DFT results

cubic Pd₃LaSe₄ (Pm-3n) / PET-MAD-S 1.6 (machine-learned potential) / lowest zone-center optical phonon frequency (negative if imaginary): 12.48 cm⁻¹
Cd5HgSTe5 (Cm) / PET-OMat-S (machine-learned potential) / lowest zone-center optical phonon frequency (negative if imaginary): 21.85 cm⁻¹
hexagonal Pd₂ThH₂ (P6/mmm), using the ThNi₂H₂ cell parameters / SevenNet-0 (machine-learned potential) / lowest zone-center optical phonon frequency (negative if imaginary): -301.1 cm⁻¹
BN (boron nitride), sheet, +0.8% in-plane biaxial strain / Tersoff (force field) / lowest zone-center optical phonon frequency (negative if imaginary): 887.6 cm⁻¹
cubic In₃Ni (Pm-3m) / PET-OMat-S (machine-learned potential) / lowest zone-center optical phonon frequency (negative if imaginary): -57.39 cm⁻¹
orthorhombic In₂ScYN₄ (Pmmm), +3% uniaxial deformation along [001] / DFT (PBE) / lowest zone-center optical phonon frequency (negative if imaginary): 83.56 cm⁻¹
tetragonal AlRuLa₂O₆ (P4/mmm) / MACE-MPA-0 (machine-learned potential) / lowest zone-center optical phonon frequency (negative if imaginary): -187.5 cm⁻¹
rhombohedral Sb₂Se₂Te (R-3m), +2% equibiaxial strain in (0001) / PBE+D3 / lowest zone-center optical phonon frequency (negative if imaginary): 56.78 cm⁻¹
cubic Ca₂MgTeO₆ (Fm-3m) / DFT (r2SCAN) / lowest zone-center optical phonon frequency (negative if imaginary): -214.8 cm⁻¹
fluorite-type Al2Cu (Fm-3m), +3% biaxial strain in the (001) plane / EAM (force field) / lowest zone-center optical phonon frequency (negative if imaginary): 247.0 cm⁻¹
trigonal ordered InTe₀.₂₅Se₀.₅S₀.₂₅ (P3m1) / MACE-MPA-0+D3(BJ) (machine-learned potential) / lowest zone-center optical phonon frequency (negative if imaginary): 15.53 cm⁻¹
orthorhombic BC₂As (Pmm2) / DFT (LDA) / lowest zone-center optical phonon frequency (negative if imaginary): 358.8 cm⁻¹
Sr2PtSeO6 (I4/m) / MACE-MPA-0 (machine-learned potential) / lowest zone-center optical phonon frequency (negative if imaginary): -177.7 cm⁻¹
Mg2ZnO3 (C2/m), -3% biaxial strain in the (001) plane / DFT (PBEsol) / lowest zone-center optical phonon frequency (negative if imaginary): 148.4 cm⁻¹ / mean electronic dielectric constant ε_∞: 3.716 / zero-frequency electronic refractive index (directional average): 1.928
trigonal AlCuAg (P3m1), at a pressure of 9 GPa / MACE-MPA-0 (machine-learned potential) / lowest zone-center optical phonon frequency (negative if imaginary): 89.14 cm⁻¹
hexagonal zinc sulphide / DFT (PBEsol) / lowest zone-center optical phonon frequency (negative if imaginary): 65.13 cm⁻¹ / mean electronic dielectric constant ε_∞: 5.991 [lab value: ZnS (phase not stated): electronic permittivity 5.1]
BaAlSiH (P3m1), -1.6% biaxial strain in the (0001) plane / PET-MAD-S 1.6 (machine-learned potential) / lowest zone-center optical phonon frequency (negative if imaginary): 140.5 cm⁻¹
monoclinic Ni₈PtFe₃ (C2/m) / EAM (force field) / lowest zone-center optical phonon frequency (negative if imaginary): 88.85 cm⁻¹
trigonal PdTe₂ (palladium ditelluride) (P-3m1) / optB88-vdW / lowest zone-center optical phonon frequency (negative if imaginary): 80.58 cm⁻¹
cubic ZnGa₃ (Pm-3m) / DFT (PBEsol) / lowest zone-center optical phonon frequency (negative if imaginary): 76.52 cm⁻¹
hexagonal TaHfN₂ (P-6m2), at a pressure of 4 GPa / DFT (PBEsol) / lowest zone-center optical phonon frequency (negative if imaginary): 121.7 cm⁻¹
monoclinic V₃CN₂ (C2/m) / GFN1-xTB (tight binding) / lowest zone-center optical phonon frequency (negative if imaginary): 92.09 cm⁻¹
tetragonal ZrGeO₄ (zirconium germanate) (I-4m2) / DFT (PBEsol) / lowest zone-center optical phonon frequency (negative if imaginary): 153.3 cm⁻¹ / mean electronic dielectric constant ε_∞: 4.423 / zero-frequency electronic refractive index (directional average): 2.103 / optical birefringence (extraordinary minus ordinary): 0.021
tetragonal Ir₃Ag₂Pt (P4mm) / PET-OMat-S (machine-learned potential) / lowest zone-center optical phonon frequency (negative if imaginary): 60.08 cm⁻¹
L10 AgAu, ε = +3% along [100], all other strain components zero / EAM (force field) / lowest zone-center optical phonon frequency (negative if imaginary): 90.81 cm⁻¹
Pt3N (P6322) / DFT (PBEsol) / lowest zone-center optical phonon frequency (negative if imaginary): 52.07 cm⁻¹
tetragonal HfSiO₄ (hafnium orthosilicate) (I-4m2) / DFT (PBEsol) / lowest zone-center optical phonon frequency (negative if imaginary): 162.0 cm⁻¹
MgO (Fm-3m), -0.75% uniaxial strain along [110] / DFT (PBE) / lowest zone-center optical phonon frequency (negative if imaginary): 363.4 cm⁻¹ / mean electronic dielectric constant ε_∞: 3.157 / zero-frequency electronic refractive index (directional average): 1.777 [lab value: unstrained MgO (Fm-3m): electronic permittivity 2.95 (table mostly at 300 K); unstrained MgO (periclase, Fm-3m): refractive index 1.74 (visible light)]
tetragonal ordered Si₀.₇₅Sn₀.₂₅ (P-4m2) / DFT (LDA) / lowest zone-center optical phonon frequency (negative if imaginary): 89.91 cm⁻¹
orthorhombic AgCuS (silver copper sulfide) (Cmcm), +3% equibiaxial strain in (001) / DFT (PBEsol) (remark: doubtful: it relaxed to a cell whose proportions differ from the given one's by over 8%) / lowest zone-center optical phonon frequency (negative if imaginary): 28.27 cm⁻¹
As₂Se₃ (arsenic selenide), sheet / PET-MAD-S 1.6 (machine-learned potential) (remark: doubtful: it relaxed to a cell whose proportions differ from the given one's by over 8%) / lowest zone-center optical phonon frequency (negative if imaginary): 22.73 cm⁻¹
monoclinic Lu₂Si₂O₇ (lutetium pyrosilicate) (P2₁/m) / DFT (PBEsol) / lowest zone-center optical phonon frequency (negative if imaginary): 81.89 cm⁻¹ / mean electronic dielectric constant ε_∞: 3.409 / zero-frequency electronic refractive index (directional average): 1.846 [lab value: Lu2Si2O7 (C2/m): refractive index 1.74 (Ce-doped)]